PET-OMat-S (machine-learned potential) gives an arsenic atom occupying a nitrogen lattice site in YTiNO₂ in I2₁2₁2₁, no. 24 (1/8 substitution) a substitution energy E_sub of 4.17 eV.